formula  space group  case  method  remark  result
Ga1 N3 Sc2  P-3m1  (10-10) surface plane, 8.2 Å thick layer  DFT-LDA  doubtful: it includes the strain energy of another functional's geometry  E_surf 2.93 J m-2
Cu1 Ge1 Li2  F-43m  (110) surface plane, 8.5 Å thick layer  DFT (PBE)  -  electronic density of states near the Fermi level (within about 0.2 eV) 0.385 states/eV per atom
Al1 In1 N5 Sc3  I4mm  (110) surface plane, 4.4 Å thick layer  SevenNet-l3i5 (machine-learned potential)  -  E_surf 0.82 J m-2
Al1 In3 N6 Sc2  -  (010)-oriented film, ca. 10 Å thick, in the ordered crystal's own setting, outermost N sites occupied by Sb  DFT (PBEsol)  -  work function φ 4.75 eV
Li2LuCl5  I4/m  (100) surface, 12.1 Å film  DFT (PBE)  -  calculated smallest direct gap 3.484 eV
Mo2 Se1 Te3  P3m1  -  HSEsol  -  calculated maximum gap around the Fermi energy 0.601 eV; calculated gap between the highest occupied and lowest unoccupied levels 0.601 eV
Hf1 S1 Te1  P3m1  two-dimensional structure, 3 monolayers  PBE+D3(BJ)  doubtful  work function φ 4.63 eV
Ga1 Sb3 Se4 Te2  Cm  two-dimensional structure, 1 ML  r2SCAN+D3(BJ)  doubtful  valence band maximum below the vacuum level 4.97 eV
Br3 Cu1 Rb1  Pbcn  (010) surface plane, 18.3 Å thick layer  DFT-LDA  not the ground state; doubtful: it includes the strain energy of another functional's geometry  E_surf 0.19 J m-2
1T-PtSSe  -  two-dimensional structure, 3 monolayers  r2SCAN+rVV10  doubtful  electronic density of states near the Fermi level (within about 0.2 eV) 0.123 states/eV per atom
As1 Nb1 P1 Ta1  Imm2  (010) surface plane, 3.4 Å thick layer  DFT (r2SCAN)  -  average distance from each atom to its closest neighbor 2.442 Å; slab thickness d between the centres of the outermost atoms 4.745 Å; minimum nearest-neighbour distance 2.402 Å
Ca1 Ge2 Mg1 Si2  R3m  (11-20) surface plane, 3.8 Å thick layer  DFT (PBEsol)  -  work function φ 4.03 eV